Simulation summary

Compound	Case	Theory	Remark	Isotropic ⁷³Ge hyperfine constant [MHz]	Anisotropic ⁷³Ge hyperfine coupling constant b (A∥ = a + 2b) [MHz]
diamond-cubic Ge	gallium–nitrogen defect pair (Ga_Ge–N_Ge), at the measured lattice, charge -1, spin 1/2, about C3v symmetry, nucleus: Ge with 4 Ge at 2.45 to 2.48 Å, 4.21 Å from the atom with the most spin, mean of 6 alike	DD-PBE0 on HSE06 geometries	the cell is far too small for this state; sensitive to the k-mesh; rough, as it's sensitive to the k-mesh; the isotropic part lacks core polarization	-19.0	-0.52